Cr4 Ga1 (#87) by r2SCAN meta-GGA -> stiffness coefficient c11 249 GPa, stiffness coefficient c12 11.4 GPa, stiffness coefficient c13 45.8 GPa, stiffness coefficient c33 259 GPa, stiffness coefficient c44 133 GPa, stiffness coefficient c66 97.6 GPa